- gas-phase dissociation BMeF → BMe + F: B2GP-PLYP-D3(BJ)//ωB97X-D3(BJ) (remark: not checked against measurements) bond dissociation energy at 0 K 6.05 eV
- gas-phase dissociation Hf(NEtMe)4 → Hf(NEtMe)3 + NEtMe: r²SCAN-D4//ωB97X-D3(BJ) (remark: not checked against measurements) bond dissociation energy at 0 K 3.82 eV
- reaction Zn(CF₃)₂(g) → Zn(CF₃)(g) + CF₃(g): PBE0-D3(BJ)//ωB97X-D3(BJ) (remark: not checked against measurements) bond dissociation energy at 0 K 2.85 eV
- removal of one hydrogen atom from an isolated SnHF₂ molecule to leave SnF₂: r²SCAN-D4//ωB97X-D3(BJ) (remark: not checked against measurements) bond dissociation energy at 0 K 0.94 eV
- removal of one fluorine atom from an isolated TeOF₄ molecule to leave TeOF₃: ωB97M-V//ωB97X-D3(BJ) (remark: not checked against measurements; unsure, as CCSD(T) disagrees) bond dissociation energy at 0 K 3.04 eV
- removal of one hydrogen atom from an isolated TiHF₂ molecule to leave TiF₂: PBE0-D3(BJ)//ωB97X-D3(BJ) (remark: not checked against measurements) bond dissociation energy at 0 K 2.65 eV
- removal of one oxygen atom from an isolated TeO(OH)₂ molecule to leave Te(OH)₂: PBE0-D3(BJ)//ωB97X-D3(BJ) (remark: not checked against measurements) bond dissociation energy at 0 K 4.05 eV
- removal of one fluorine atom from an isolated WSF₂ molecule to leave WSF: r²SCAN-D4//ωB97X-D3(BJ) (remark: not checked against measurements) bond dissociation energy at 0 K 6.11 eV
- removal of one hydrogen atom from an isolated CH₂SiH₃ molecule to leave SiH₃CH, parent molecule: silylmethyl radical: r²SCAN-D4//ωB97X-D3(BJ) (remark: not checked against measurements) bond dissociation energy at 0 K 4.32 eV
- gas-phase dissociation V(OiPr)3 → V(OiPr)2 + OiPr: B2GP-PLYP-D3(BJ)//ωB97X-D3(BJ) (remark: not checked against measurements) bond dissociation energy at 0 K 3.55 eV
- gas-phase dissociation GeCl3(dmae) → GeCl2(dmae) + Cl, dmae: 2-dimethylaminoethoxo: r²SCAN-D4//ωB97X-D3(BJ) (remark: not checked against measurements) bond dissociation energy at 0 K 3.45 eV
- removal of one hydrogen atom from an isolated SnH₂ molecule to leave SnH: B2GP-PLYP-D3(BJ)//ωB97X-D3(BJ) (remark: not checked against measurements) bond dissociation energy at 0 K 2.49 eV
- reaction SiF₂(SH)(g) → SiF₂(g) + SH(g): ωB97M-V//ωB97X-D3(BJ) (remark: not checked against measurements) bond dissociation energy at 0 K 1.60 eV
- gas-phase dissociation Mo(NtBu)Br2 → MoBr2 + NtBu: B2GP-PLYP-D3(BJ)//ωB97X-D3(BJ) (remark: not checked against measurements) bond dissociation energy at 0 K 5.32 eV
- the gas-phase dissociation Mo(CO)2(PMe3) → Mo(CO)2 + PMe3: B2GP-PLYP-D3(BJ)//ωB97X-D3(BJ) (remark: not checked against measurements; a ground state's spin is unsure) bond dissociation energy at 0 K 2.82 eV
- removal of one fluorine atom from an isolated RuHF₂ molecule to leave RuHF: PBE0-D3(BJ)//ωB97X-D3(BJ) (remark: not checked against measurements; a ground state's spin is unsure) bond dissociation energy at 0 K 4.75 eV
- removal of one fluorine atom from an isolated CrF₃ molecule to leave CrF₂: ωB97M-V//ωB97X-D3(BJ) (remark: not checked against measurements) bond dissociation energy at 0 K 4.57 eV
- gas-phase dissociation WF5(OtBu) → WF5 + OtBu: B2GP-PLYP-D3(BJ)//ωB97X-D3(BJ) (remark: not checked against measurements) bond dissociation energy at 0 K 4.37 eV
- the gas-phase dissociation TiCl2(OH)2 → TiCl2(OH) + OH: B2GP-PLYP-D3(BJ)//ωB97X-D3(BJ) (remark: not checked against measurements) bond dissociation energy at 0 K 4.47 eV
- gas-phase dissociation AlMe2(SMe) → AlMe2 + SMe: r²SCAN-D4//ωB97X-D3(BJ) (remark: not checked against measurements) bond dissociation energy at 0 K 3.78 eV
- the gas-phase dissociation HfHCl3 → HfCl3 + H: ωB97M-V//ωB97X-D3(BJ) (remark: not checked against measurements) bond dissociation energy at 0 K 3.28 eV
- gas-phase dissociation GeMe2Br2 → GeMeBr2 + CH3: B2GP-PLYP-D3(BJ)//ωB97X-D3(BJ) (remark: not checked against measurements) bond dissociation energy at 0 K 3.26 eV
- gas-phase dissociation BCl2(SMe) → BCl2 + SMe: PBE0-D3(BJ)//ωB97X-D3(BJ) (remark: not checked against measurements) bond dissociation energy at 0 K 4.35 eV
- gas-phase dissociation GaMe2(SH) → GaMe2 + SH: CCSD(T)//ωB97X-D3(BJ) (remark: not checked against measurements) bond dissociation energy at 0 K 3.85 eV